Calculated properties

Formula & Space group & System & Theory & Remark & Result \\
\hline
boron nitride & F$\bar{4}$3m, #216 & Mg at an interstitial site, neutral charge state & GGA-PBEsol & from a small supercell, whose images affect the defect strongly & distance from Mg to B (the 2nd nearest B) 1.89 Å; stretching force constant between Mg and B (the 2nd nearest B) 17.4 eV/Å²; distance from Mg to B (the 3rd to 4th nearest B) 1.93 Å; stretching force constant between Mg and B (the 3rd to 4th nearest B) 15.2 eV/Å²; distance from Mg to N (the 4th to 5th nearest N) 1.98 Å; stretching force constant between Mg and N (the 4th to 5th nearest N) 7.0 eV/Å² \\
TiN film grown by thermal ALD from sequential TiI4 and (CH3)3CNH2 exposures, in that order, on N/Ti-terminated TiN(100) & - & doses: 10 Pa for 2 s then 100 Pa for 10 s, with 5 s purges & a mean-field microkinetic model on r2SCAN+rVV10//rev-vdW-DF2 (worse than guessing on published processes) & this model missed its lab check; the model lacks some of a nitride's states, so a lack of growth may be false; no growth of TiN; that may be false, as this functional puts deposition too far uphill & net N growth per cycle (400 °C) 0.00 atoms/nm²; net Ti growth per cycle (400 °C) 0.00 atoms/nm² \\
vacuum-separated HfO$_2$ (011) slab containing 3 cation planes and constructed from the nonpolar orthorhombic structure (space group Pbcn) & - & indices defined for lattice constants 4.9, 5.7, 5.2 Å, nothing adsorbed & HSE06 on r2SCAN+rVV10 geometries & not checked against measurements; it may have no barrier to the lower form; only metastable; the k-mesh can miss a band edge & ionisation energy (face with the higher vacuum level) 7.70 eV; ionisation energy (face with the lower vacuum level) 7.55 eV; electron affinity (face with the higher vacuum level) 3.07 eV; electron affinity (face with the lower vacuum level) 2.92 eV; calculated band gap (counting any surface states) 4.6 eV \\
a free-standing (111) film of 5 cation layers cut from non-polar orthorhombic (Pbcn) Hf0.5Zr0.5O2 & - & indexed on a 4.9 × 5.7 × 5.2 Å cell, Hf and Zr in alternate planes, with 2 × (O replaced by NH) on each face per 48 Å² cell & r2SCAN on r2SCAN+rVV10 geometries & not checked against measurements; it may have no barrier to the lower form; only metastable & surface energy (mean of both faces, relative to the crystal and free NH3 and H2O at 0 K) 2.2 J/m2; energy relative to the bulk monoclinic (P21/c) phase and free NH3 and H2O at 0 K 778.7 meV per cation \\
3C-silicon carbide & - & substitutional Ni impurity at the Si site, 3C polytype, charge 0, spin 1, about Cs symmetry, nucleus: C with 3 Si at 1.88 to 1.90 Å and 1 Ni at 1.96 Å, 1.96 Å from the atom with the most spin & r2SCAN on HSE06 geometries & - & net spin on the atom (in its Voronoi cell) -0.027 electrons \\
In-Ga-Zn oxide (amorphous, 1:3:2 metal atomic ratio) & - & O atom (bonded to 1 In and 3 Zn; to 1 In and 2 Zn without the defect; 2.70 Å from the defect) at interstitial H (charge -1; as a hydroxyl; nearest metals Ga at 2.3 Å, Zn at 2.4 Å, Zn at 2.7 Å, In at 2.8 Å and Ga at 2.8 Å) & LAK on r2SCAN geometries & such values missed their lab check; a learned potential made the glass; metals trap two of the electrons, and in HSE06 such forms are almost never as stable as charge +1; includes a lasting rearrangement of the glass & quadrupole coupling C_Q of ¹⁷O -1.79 MHz \\
pristine p(2×2)-reconstructed Si(100) with buckled dimers & - & N atom (bonded to 2 C and Ta) of intact adsorbed Ta(NtBu)(NEt2)3, adsorption density 0.42 nm⁻² & HSE06 ΔSCF on r2SCAN+rVV10 geometries & its lab check passed, but had no case like this; at best metastable, as a reacted form is lower & core-level N 1s binding energy (from the vacuum level of the adsorbate-free surface, calibrated to one measured line) 403.27 eV \\
hydrogenated amorphous Si network (H$_{12}$Si$_{108}$) in which 10% of the atoms are H & - & reaction Si-H + HBr → Si-Br + H2 of one molecule with one Si-H bond, attack on Si at one representative 1.5 Å bond, its nearest-neighbour distances being 1.50 Å to H and 2.33, 2.35 and 2.48 Å to Si, with the outgoing H attached to 1 Si & rev-vdW-DF2 on r2SCAN+rVV10 geometries & barely checked against measurements; a learned potential made the glass; probably about 0.2 eV too low, to judge by coupled cluster on molecules & activation barrier (from the molecule's lowest state beside the bond) -0.05 eV \\